Calculations on tetragonal Fe2Ni3Cu (space group P4/mmm) with PBEsol yield an average DOS within approximately ±0.2 eV of the Fermi level of 0.750 states/eV per atom, a spin polarization around the Fermi energy of -38.14 %, a GH of 92.79 GPa, a Young's modulus (Voigt–Reuss–Hill average) of 241.5 GPa, a single-crystal elastic constant C11 of 358.0 GPa and a single-crystal elastic constant C12 of 75.01 GPa.
Calculations on tetragonal TaNb2C3 (100) (space group P4/nmm) (t_film = 7.9 Å) with optB88-vdW (remark: doubtful) yield an average DOS within approximately ±0.2 eV of the Fermi level of 0.454 states/eV per atom.